Calculated properties

a single Sb adatom on bare TiN(111), ending in Ti, unreacted with the surface by RPBE (remark: the same calculation in r2SCAN+rVV10 missed its lab check; the program warned about an electronic state; the slab's magnetism may be an artefact) → single-atom adsorption strength relative to the gas-phase atom (higher = more strongly bound) 4.16 eV
B interstitial at the (011) twin boundary in MnP-type NiSi, one segregated atom for every 0.66 nm² of boundary by r2SCAN (remark: not checked against measurements) → change in Griffith work of interfacial separation per solute atom (Rice-Wang, negative if embrittling), solute at the energetically preferred site on either fracture surface -0.94 eV, solute-induced change in work of separation, with the solute at its most stable site on either fracture surface -0.23 J/m^2, E_seg^FS (interstitial in bulk NiSi → lowest-energy site on either fracture surface, negative = bound) -1.44 eV
gas-phase ion-pair formation e⁻ + Zr(CH2SiMe3)Cl3 → Zr(CH2SiMe3)Cl2⁺ (rearranged) + Cl⁻ + e⁻ by B2GP-PLYP-D3(BJ)//ωB97X-D3(BJ) (remark: not checked against measurements) → 0 K thermochemical threshold energy 7.51 eV
MgO (space group Fm-3m), Ni on Mg's site, neutral, 2 unpaired electrons, 1e20 defects/cm³ by PBEsol (partly with r2SCAN force constants) + T-matrix and Boltzmann transport (remark: the same calculation in r2SCAN missed its lab check; leaves out scattering by the defect's spin or reorientation) → lattice thermal conductivity at 300 K with defect scattering from the mass difference only 46.8 W/(m·K), κL (300 K, defect IFC perturbation only) 52.7 W/(m·K)
dissociation of adsorbed CH₃CH into adsorbed CH₂CH and H on Rh(111) by harmonic transition-state theory on optB88-vdW//rev-vdW-DF2 (remark: the same calculation in rev-vdW-DF2 missed its lab check on barriers) → log10 of the forward rate constant in s⁻¹ at 200 °C 7.6, log10 of the forward rate constant in s⁻¹ at 300 °C 8.6, log10 of the forward rate constant in s⁻¹ at 400 °C 9.2, log10 of the reverse rate constant in s⁻¹ at 300 °C, per site at unit coverages 8.0
a-In–Ga–Zn–O with cation ratio In:Ga:Zn = 1:3:2, Zn atom (bonded to 4 O; 3.58 Å from the defect) at an O vacancy (charge +2; the missing O was bonded to 2 In, 1 Ga and 1 Zn; nearest metals In at 2.1 Å, Ga at 2.2 Å, Zn at 2.5 Å, Zn at 3.6 Å and In at 3.6 Å) by r2SCAN (remark: such values missed their lab check; a learned potential made the glass) → ⁶⁷Zn quadrupole coupling constant (C_Q) 23.1 MHz, asymmetry parameter η of the electric field gradient tensor 0.49
hexagonal indium mononitride, O substitutional on N (O_{N}), Δμ_O = -3.1 eV, Δμ_N = -0.2 eV, relative to the elemental phases by r2SCAN with HSE06 band edges (remark: an unsure finite-size correction; not checked against measurements) → defect formation energy at the valence band maximum (q = +1) -1.34 eV, midgap formation energy -1.00 eV
an O vacancy holding two H in amorphous Ga2O3, mean over sites by r2SCAN (remark: a learned potential made the glass; not checked against measurements) → reaction energy (eV/H) for vacancy filling from gaseous H₂, empty q = 0, filled q = 0, Fermi level pinned at the CBM, negative = favorable 0.22 eV, reaction energy (eV/H) for vacancy filling from gaseous H₂, empty q = +2, filled q = 0, Fermi level pinned at the CBM, negative = favorable -0.50 eV
Si(110) surface with its remaining dangling bonds terminated by H, reaction Si2H6(g) → Si2H5* + H* (dissociative adsorption) at two bonded surface atoms (bare Ge and bare Ge), 1.25 nm² supercell by transition-state theory on r2SCAN+rVV10 (remark: this method missed its lab check on barriers) → base-10 logarithm of the per-site rate (s⁻¹, per free site) of barrier crossing from the gas at 1 Torr and 400 °C -0.1, base-10 logarithm of the per-site rate (s⁻¹, per free site) of barrier crossing from the gas at 1 Torr and 600 °C 0.3, base-10 logarithm of the per-site rate (s⁻¹, per free site) of barrier crossing from the gas at 1 Torr and 800 °C 0.7, base-10 logarithm of the per-site rate (s⁻¹, per free site) of barrier crossing from the gas at 1 Torr and 1000 °C 1.0, log10 of the rate coefficient in s⁻¹ for crossing the barrier out of the adsorbed state at 400 °C 7.5, log10 of the rate coefficient in s⁻¹ for crossing the barrier out of the adsorbed state at 600 °C 8.5
a single Ir adatom on graphene by transition-state theory on PBEsol with r2SCAN+rVV10's prefactor (remark: the same calculation in r2SCAN+rVV10 missed its lab check on barriers; only a scale, as the barrier is under 3 kT) → jump rate per path along the easiest diffusion direction at 25 °C 1.2e+11 s⁻¹, jump rate per path along the easiest diffusion direction at 100 °C 1.9e+11 s⁻¹, jump rate per path along the easiest diffusion direction at 250 °C 3.3e+11 s⁻¹, jump rate per path along the easiest diffusion direction at 400 °C 4.5e+11 s⁻¹
dissociative ionization of gas-phase OAc by electron impact to give CH₃CO⁺ + O + 2e⁻, parent molecule: the neutral radical of the acetato ligand by CCSD(T)//ωB97X-D3(BJ) (remark: not checked against measurements) → 0 K thermochemical threshold energy 11.24 eV
a-In–Ga–Zn–O with cation ratio In:Ga:Zn = 3:1:2, O atom (bonded to 2 In, 1 Ga and 1 Zn; 3.88 Å from the defect) at an O vacancy holding one H (charge +1; as H on metal; the missing O was bonded to 4 In; nearest metals In at 2.0 Å, In at 2.3 Å, In at 2.4 Å, In at 2.4 Å and In at 3.4 Å) by LAK on r2SCAN geometries (remark: such values missed their lab check; a learned potential made the glass; the structure isn't a minimum in HSE06; includes a lasting rearrangement of the glass) → ¹⁷O NMR quadrupolar coupling parameter C_Q 3.44 MHz